{"compound": "a-InGaZnO4 (cooling rate 270 K/ps)", "system": "O atom (bonded to 1 In and 3 Zn at 1.94 to 2.22 Å), no defects, quench #5", "method": "r2SCAN meta-GGA", "remark": "such values missed their lab check; a learned potential made the glass; the sign means little, as η is near 1", "¹⁷O quadrupole coupling constant (C_Q) [MHz]": -1.52, "quadrupolar asymmetry parameter ηQ": 0.92}